First-principles data

- Cs2MnSe4V [Fddd]: r2SCAN+rVV10 average electron effective mass 2.80 m₀
- C14H18O6 [P-1]: r2SCAN+rVV10 average electron effective mass 4.60 m₀
- As4Ba2CaGa2 [C2/m]: r2SCAN+rVV10 average electron effective mass 0.26 m₀
- As6Ca5In2 [Pbam]: r2SCAN+rVV10 average electron effective mass 0.34 m₀
- ClErS [Pmmn]: r2SCAN+rVV10 average electron effective mass 0.75 m₀
- Li2O2 [Pnma]: DFT (r2SCAN) average electron effective mass 0.82 m₀
- Cl6Fr2Pb [Fm-3m]: r2SCAN+rVV10 average electron effective mass 0.55 m₀
- La2N2Se2Zr [I4/mmm]: DFT (r2SCAN) average electron effective mass 0.35 m₀
- N7Si4SrYb [P63mc]: DFT (r2SCAN) average electron effective mass 9.30 m₀
- F8Li6Zn [Fm-3m]: DFT (r2SCAN) average electron effective mass 0.74 m₀
- C13H22O5 [P-1]: r2SCAN+rVV10 average electron effective mass 28.00 m₀
- B7Mg3O13S [I-4c2]: DFT (r2SCAN) average electron effective mass 8.50 m₀